{"compound": "cubic Na3PoF", "space_group": "Pm-3m", "system": "neutral Na vacancy (V_Na), 40-atom cell, from the pure elements", "method": "LDA", "defect formation energy [eV]": 2.13}
{"compound": "Na4FeO3", "space_group": "Cc", "system": "neutral O vacancy (site 1 of 3), 32-atom cell, from the pure elements", "method": "PBEsol", "defect formation energy [eV]": 4.54}
{"compound": "monoclinic SnGe13", "space_group": "Cm", "system": "neutral Ge vacancy (V_Ge) (site 5 of 13), 42-atom cell, Ge-rich", "method": "LDA", "remark": "doubtful: it includes the strain energy of another functional's geometry", "defect formation energy [eV]": 2.85}
{"compound": "La2Au3ZnGa4", "space_group": "P-4m2", "system": "neutral Au vacancy (4-fold site), 30-atom cell, from the pure elements", "method": "PBEsol", "defect formation energy [eV]": 1.81}
{"compound": "CaAu", "space_group": "Cmcm", "system": "neutral Ca vacancy, 24-atom cell, Au-rich", "method": "PBEsol", "defect formation energy [eV]": 0.93}
{"compound": "rhombohedral Cd3HgZn3S7", "space_group": "R3m", "system": "neutral Zn vacancy (V_Zn) (site 3 of 3), 42-atom cell, from the pure elements", "method": "SevenNet-l3i5 (machine-learned potential)", "defect formation energy [eV]": 3.57}
{"compound": "monoclinic Zr6NbMoC8", "space_group": "C2/m", "system": "neutral Zr vacancy (V_Zr) (site 2 of 3), 48-atom cell, from the pure elements", "method": "HSE06", "remark": "doubtful: it includes the strain energy of another functional's geometry", "defect formation energy [eV]": 10.00}
{"compound": "tetragonal TaNi6Zn", "space_group": "P4/mmm", "system": "neutral Ni vacancy (V_Ni) (next to 8 Ni, 2 Ta and 2 Zn), 32-atom cell, from the pure elements", "method": "r2SCAN", "defect formation energy [eV]": 1.73}
{"compound": "tetragonal YTiGe", "space_group": "I4/mmm", "system": "neutral Ge antisite on the Ti site (Ge_Ti), 30-atom cell, from the pure elements", "method": "PBEsol", "defect formation energy [eV]": -0.30}
{"compound": "monoclinic Ti5AlSb2", "space_group": "C2/c", "system": "neutral Al vacancy (V_Al), 32-atom cell, from the pure elements", "method": "vdW-DF-cx", "remark": "doubtful: it includes the strain energy of another functional's geometry", "defect formation energy [eV]": 3.35}
{"compound": "tetragonal Sc2Rh5CuB2", "space_group": "P4/mbm", "system": "neutral Cu antisite on the Rh site (Cu_Rh) (4-fold site), 40-atom cell, from the pure elements", "method": "r²SCAN+SOC", "defect formation energy [eV]": 1.19}
{"compound": "rhombohedral CsAcSSe", "space_group": "R3m", "system": "neutral interstitial Cu atom (Cu_i), 28-atom cell, from the pure elements", "method": "r2SCAN", "defect formation energy [eV]": 2.10}
{"compound": "trigonal MgLaRu", "space_group": "P31m", "system": "neutral La vacancy (V_La), 27-atom cell, from the pure elements", "method": "HSE06", "remark": "doubtful: it includes the strain energy of another functional's geometry", "defect formation energy [eV]": 3.66}
{"compound": "trigonal CuSnSb", "space_group": "P3m1", "system": "neutral Sb vacancy (V_Sb), 27-atom cell, from the pure elements", "method": "PBEsol", "defect formation energy [eV]": 1.41}
{"compound": "orthorhombic CsHg2InTe4", "space_group": "I222", "system": "neutral native Hg interstitial (Hg_i), 32-atom cell, from the pure elements", "method": "r²SCAN+D3(BJ)-ATM", "remark": "doubtful: it includes the strain energy of another functional's geometry", "defect formation energy [eV]": -0.06}
{"compound": "GaB2P3", "space_group": "Cm", "system": "neutral O interstitial, 24-atom cell, from the pure elements", "method": "SOGGA", "defect formation energy [eV]": -1.75}
{"compound": "monoclinic Sc2Co2Si", "space_group": "C2/m", "system": "neutral Si vacancy (V_Si), 35-atom cell, from the pure elements", "method": "PBEsol", "defect formation energy [eV]": 3.67}
{"compound": "cubic LaAg4Sn", "space_group": "F-43m", "system": "neutral Sn antisite on the Ag site (Sn_Ag), 24-atom cell, from the pure elements", "method": "PET-OMAD-S (machine-learned potential)", "defect formation energy [eV]": 0.30}
{"compound": "Y4Cu2ZnGa", "space_group": "R-3m", "system": "neutral Y vacancy (next to 4 Cu, 3 Ga and 1 Zn), 32-atom cell, from the pure elements", "method": "r²SCAN+SOC", "remark": "doubtful: it includes the strain energy of another functional's geometry", "defect formation energy [eV]": 2.29}
{"compound": "tetragonal VFe2Pt9", "space_group": "P4/mmm", "system": "neutral vanadium vacancy (Vac_V), 48-atom cell, from the pure elements", "method": "r²SCAN+rVV10", "remark": "doubtful: it includes the strain energy of another functional's geometry", "defect formation energy [eV]": 2.60}
{"compound": "trigonal Hf6CN", "space_group": "P-31c", "system": "neutral interstitial H atom (H_i), 32-atom cell, from the pure elements", "method": "HSE06", "remark": "doubtful: it includes the strain energy of another functional's geometry", "defect formation energy [eV]": -0.73}
{"compound": "K2H2VOF5", "space_group": "C2/c", "system": "neutral O vacancy, 44-atom cell, from the pure elements", "method": "HSE06", "defect formation energy [eV]": 3.92}
{"compound": "trigonal Ba2Bi2Se5", "space_group": "P-3m1", "system": "neutral Ba vacancy (V_Ba), 36-atom cell, from the pure elements", "method": "r2SCAN", "remark": "doubtful: it includes the strain energy of another functional's geometry", "defect formation energy [eV]": 6.12}
{"compound": "triclinic Mn2CuAs2O8", "space_group": "P-1", "system": "neutral O vacancy (V_O) (site 2 of 4), 26-atom cell, from the pure elements", "method": "r2SCAN", "remark": "doubtful", "defect formation energy [eV]": 2.78}